DFT results

We ran HSE06 on Rb$_2$LaBiS$_4$ (rubidium lanthanum bismuth sulfide) [P2/m] and found that its computed min. direct gap is 2.902 eV and its reciprocal of the direction-averaged inverse hole effective mass is 0.664 m_e. We ran HSE06 on the Zr-Ir-Zn-In compound ZrIrZnIn [F$\bar{4}$3m] (remark: doubtful) and found that its computed min. direct gap is 1.375 eV.